Simulation summary

According to r²SCAN+rVV10, wurtzite-type AlN doped with magnesium on 4.17% of the cation sites and oxygen on 4.17% of the anion sites (stress-free, one quasi-random Al46Mg2N46O2 cell, single domain) (remark: not checked against measurements) has a piezoelectric constant e33 of 1.56 C/m², a piezoelectric constant e31 of -0.61 C/m², a piezoelectric constant e15 of -0.32 C/m² and a piezoelectric constant e31,f of a clamped film of -1.07 C/m².

At the HSE06 level, ZrO2 in the polar orthorhombic Pca2_1 structure with Ce replacing 6.25% of the cations, the dopants filling adjacent (001) cation planes of the polar phase in turn (stress-free, Zr30Ce2O64 cell, single domain, axis 1 the long one and 3 along the polarization as counted from fluorite) (remark: not checked against measurements) shows a piezoelectric constant e33 of -1.50 C/m², a piezoelectric constant e31 of -2.02 C/m², a piezoelectric constant e32 of -1.87 C/m², a piezoelectric constant e15 of -0.30 C/m² and a piezoelectric constant e24 of 0.65 C/m².

According to PBEsol, polar orthorhombic (Pca21) Hf0.25Zr0.75O2 with Gd on 12.5% of the cation sites and compensating vacancies on 3.12% of the O sites (stress-free, one quasi-random Zr21Hf7Gd4O62 cell, single domain, axis 1 the long one and 3 along the polarization as counted from fluorite) (remark: not checked against measurements; the polar phase is strongly distorted; a more distorted form of the stress-free polar phase is lower; linear only in small strains; functionals disagree widely) has a piezoelectric constant e33 of -0.79 C/m².

According to PBEsol, polar orthorhombic (Pca21) ZrO2 with Ge on 6.25% of the cation sites ((111) film at +1% biaxial strain, one quasi-random Zr30Ge2O64 cell, single domain, axis 1 the long one and 3 along the polarization as counted from fluorite) (remark: not checked against measurements) has a piezoelectric constant e33 of -1.81 C/m², a piezoelectric constant e31 of -2.44 C/m², a piezoelectric constant e32 of -2.09 C/m², a piezoelectric constant e15 of -0.46 C/m² and a piezoelectric constant e24 of 0.92 C/m².

At the r2SCAN level, Pca21-phase HfO2 with silicon on 6.25% of its cation sites and charge-uncompensated vacancies on 3.12% of its O sites (stress-free, one quasi-random Hf30Si2O62 cell, single domain, axis 1 the long one and 3 along the polarization as counted from fluorite) (remark: not checked against measurements) shows a piezoelectric constant e33 of -1.53 C/m², a piezoelectric constant e31 of -1.51 C/m², a piezoelectric constant e32 of -0.98 C/m², a piezoelectric constant e15 of -0.29 C/m² and a piezoelectric constant e24 of 0.92 C/m².

At the LDA level, wurtzite Al0.83Sc0.17N with Gd on 2.08% of the cation sites (stress-free, one quasi-random Al39Sc8GdN48 cell, single domain) (remark: not checked against measurements) shows a piezoelectric constant e33 of 2.12 C/m², a piezoelectric constant e31 of -0.73 C/m², a piezoelectric constant e15 of -0.35 C/m² and a piezoelectric constant e31,f of a clamped film of -1.78 C/m².

According to PBEsol, o-ZrO2 (Pca2₁, polar) with 1.56% of O sites vacant and uncompensated ((001) film at -2% biaxial strain, Zr32O63 cell, single domain, axis 1 the long one and 3 along the polarization as counted from fluorite) (remark: not checked against measurements) has a piezoelectric constant e33 of -1.12 C/m², a piezoelectric constant e31 of -0.78 C/m², a piezoelectric constant e32 of -1.85 C/m², a piezoelectric constant e15 of -0.05 C/m² and a piezoelectric constant e24 of 0.90 C/m².

At the LDA level, wurtzite AlN with Be on 12.5% of the cation sites and Ge on 12.5% of the cation sites (stress-free, one quasi-random Al36Be6Ge6N48 cell, single domain) (remark: not checked against measurements) shows a piezoelectric constant e33 of 1.45 C/m², a piezoelectric constant e31 of -0.58 C/m², a piezoelectric constant e15 of -0.33 C/m² and a piezoelectric constant e31,f of a clamped film of -1.00 C/m².

At the PBEsol level, Pca2₁ ZrO2 with 12.5% Y on cation sites, compensated by vacancies on 3.12% of O sites ((111) film at +2% biaxial strain, one quasi-random Zr28Y4O62 cell, single domain, axis 1 the long one and 3 along the polarization as counted from fluorite) (remark: not checked against measurements; the polar phase is strongly distorted; a more distorted form of the stress-free polar phase is lower; functionals disagree widely) shows a piezoelectric constant e33 of -0.56 C/m².

At the r2SCAN level, Pca2₁ Hf0.5Zr0.5O2 with 6.25% Ti on the cation sites (stress-free, one quasi-random Hf15Zr15Ti2O64 cell, single domain, axis 1 the long one and 3 along the polarization as counted from fluorite) (remark: not checked against measurements) shows a piezoelectric constant e33 of -1.84 C/m², a piezoelectric constant e31 of -3.09 C/m², a piezoelectric constant e32 of -2.24 C/m², a piezoelectric constant e15 of -0.56 C/m² and a piezoelectric constant e24 of 0.61 C/m².

According to PBEsol, Ca and Zr co-doped wurtzite AlN (12.5% and 12.5% of cation sites, respectively) (stress-free, one quasi-random Al36Ca6Zr6N48 cell, single domain) (remark: not checked against measurements) has a piezoelectric constant e33 of 2.12 C/m², a piezoelectric constant e31 of -0.70 C/m², a piezoelectric constant e15 of -0.31 C/m² and a piezoelectric constant e31,f of a clamped film of -1.83 C/m².

According to HSE06, Li and P co-doped wurtzite AlN (12.5% and 12.5% of cation sites, respectively) (stress-free, one quasi-random Al36Li6P6N48 cell, single domain) (remark: not checked against measurements) has a piezoelectric constant e33 of 1.51 C/m², a piezoelectric constant e31 of -0.60 C/m², a piezoelectric constant e15 of -0.34 C/m² and a piezoelectric constant e31,f of a clamped film of -1.17 C/m².

According to HSE06, polar orthorhombic (Pca21) Hf0.5Zr0.5O2 with Al on 3.12% of the cation sites and Ta on 3.12% of the cation sites (stress-free, one quasi-random Hf15Zr15AlTaO64 cell, single domain, axis 1 the long one and 3 along the polarization as counted from fluorite) (remark: not checked against measurements) has a piezoelectric constant e33 of -1.49 C/m², a piezoelectric constant e31 of -2.42 C/m², a piezoelectric constant e32 of -1.70 C/m², a piezoelectric constant e15 of -0.42 C/m² and a piezoelectric constant e24 of 0.63 C/m².

At the r²SCAN+rVV10 level, B-doped wurtzite GaN with B on 16.7% of cation sites ((0001) film at -3% biaxial strain, one quasi-random Ga40B8N48 cell, single domain) (remark: not checked against measurements) shows a piezoelectric constant e33 of -0.25 C/m², a piezoelectric constant e31 of -0.71 C/m², a piezoelectric constant e15 of -0.43 C/m² and a piezoelectric constant e31,f of a clamped film of -0.65 C/m².

According to HSE06, Lu-doped wurtzite Al0.67Sc0.33N with Lu on 8.33% of cation sites (stress-free, one quasi-random Al28Sc16Lu4N48 cell, single domain) (remark: not checked against measurements) has a piezoelectric constant e33 of 2.65 C/m², a piezoelectric constant e31 of -0.73 C/m², a piezoelectric constant e15 of -0.23 C/m² and a piezoelectric constant e31,f of a clamped film of -2.60 C/m².

At the r2SCAN level, wurtzite ZnO with Be on 8.33% of the cation sites ((0001) film at -3% biaxial strain, one quasi-random Zn44Be4O48 cell, single domain) (remark: not checked against measurements) shows a piezoelectric constant e33 of 0.88 C/m², a piezoelectric constant e31 of -0.84 C/m², a piezoelectric constant e15 of -0.62 C/m² and a piezoelectric constant e31,f of a clamped film of -1.21 C/m².